First-principles data

We ran HISS on a silicon vacancy (V_Si) in the vicinity of the Si(001)-HfO<sub>2</sub> interface (on the Si side, 4.6 Å from interface 1 (HfO<sub>2</sub> on the top (001) face of Si), site with 4 Si nearest neighbors) (remark: one site in one model; the defect moves or rebonds away from this site; not converged with the cell's size; the same calculation in HSE06 missed its lab check) and found that its defect level (0/-1) above E<sub>V</sub> of silicon is 1.18 eV.
We ran ωB97M-V/C-PCM//B3LYP-D4 on rupture of the Si–O bond of Si(OH)F<sub>2</sub>-OSiH<sub>3</sub> (a molecular model of SiO<sub>2</sub>) by H<sub>2</sub>PO<sub>4</sub>⁻-assisted water attack in aqueous medium (3 additional explicit water molecules, 1 M etchant, associative mechanism) (remark: this method missed its lab check) and found that its ΔG of the reactant complex vs. separated reactants (25 °C) is 5.1 kJ mol⁻¹, its G(TS1) − G(separated reactants) for Si–O formation at 25 °C is 21.4 kJ mol⁻¹, its Gibbs energy change from the separated reactants to the first intermediate (adduct) at 25 °C is 12.8 kJ mol⁻¹, its ΔG‡(TS2, H transfer) measured from the separated reactants at 25 °C is 11.7 kJ mol⁻¹, its ΔG(IM2) relative to isolated reactants (adduct, T = 25 °C) is 8.8 kJ mol⁻¹ and its ΔG(separated reactants → adduct IM3) at 25 °C is 27.9 kJ mol⁻¹.
We ran PBEsol on HSE06 geometries on a V<sub>Mg</sub> center in MgO (charge +2, spin 2, about D4h symmetry, nucleus: Mg with 6 O at 2.06 to 2.11 Å, 4.74 Å from the atom with the most spin, mean of 2 alike) (remark: HSE06, which gave the structure, may spread the hole too far; not a gapped ground state in this method) and found that its ²⁵Mg nuclear quadrupole coupling constant is -1.79 MHz and its Voronoi spin population of the atom is 0.004 electrons.
When an ordered monolayer of the sulfonic acid C12H26O3S (R-SO3H → RSO3* + H*, R = dodecyl, H* on a surface anion) on bare anatase TiO2(101) (3.45 molecules per nm², 2 per cell) is calculated with optB88-vdW on rev-vdW-DF2 geometries (remark: not checked against measurements), the per-molecule reaction energy ΔE<sub>r</sub> (from the uncoated surface and gaseous reactant, ΔE<sub>r</sub> < 0 favorable) is -3.17 eV.